At the LC-ωPBE-D3(BJ)/SMD//B3LYP-D4 level, the cleavage of the Si–N bond in the silicon nitride model cluster Si(NH₂)F₂-NHSiH₃ by aqueous OH⁻ in the presence of N(CH₃)₄⁺ (3 further explicit waters, etchant at 1 mol/L, its parts already together, associative path) (remark: this method missed its lab check; the change with temperature is unreliable; ωB97M-V's Si-N barriers are far below those from measured etch rates) shows a log10 of the Eyring rate per bond in s⁻¹ (80 °C, 1 mol/L of preassociated etchant) of 4.7.
According to HSE, K on Mg's site in MgAl2O4 spinel in Fd-3m (remark: the host's gap may be too narrow; not checked against measurements) has a transition level above valence band (0/-1) of 1.45 eV and a transition level below conduction band (0/-1) of 5.73 eV.
According to PW6B95-D3(BJ)//ωB97X-D3(BJ), the gas-phase oxidative addition RhH(PF3)3 + SiH2Cl2 → RhH(SiH2Cl)Cl(PF3)3 (remark: the same calculation in ωB97M-V missed its lab check on activation energies) has an activation enthalpy at 298 K (from separated reactants, singlet path) of 22.4 kJ/mol.
At the PBEsol ΔSCF on r2SCAN+rVV10 geometries level, an O atom (bonded to H and C, and to Si of the surface) of intact adsorbed MeOH on clean 4H-SiC(112̄0) surface (coverage 0.93 per nm²) (remark: at best metastable, as a reacted form is lower) shows a core-level O 1s binding energy (from the vacuum level of the adsorbate-free surface, calibrated to one measured line) of 539.24 eV.